According to r²SCAN+rVV10, strontium indium sulfide (SrIn2S4) (space group Cccm, orthorhombic) has a hole mass (along b) of 0.69 m_e, a hole mass (along c) of 1.4 m_e and a hole mass (along a) of 1.6 m_e.